At the TASK level, SrCN2 (R-3m, rhombohedral) (in the unit cell of CaCN2) shows a hole mass (harmonic mean over directions) of 0.864 m_e.
At the GGA-PBE level, ordered Zn0.5Cd0.5Te (P3m1, trigonal) (-2.25% axial strain in the [11-20] direction) shows a hole mass (harmonic mean over directions) of 0.217 m_e, an energy relative to the unstrained cell of 2.543 meV/atom and a uniaxial stress, positive in tension of -1.041 GPa.
According to optB86b-vdW, Ge2SiN4 (Cc, monoclinic) (-3% (010) biaxial strain) (remark: doubtful) has a hole mass (harmonic mean over directions) of 1.216 m_e.
At the GGA-PBEsol level, In2PI (P-6m2, hexagonal) shows a hole mass (harmonic mean over directions) of 5.192 m_e.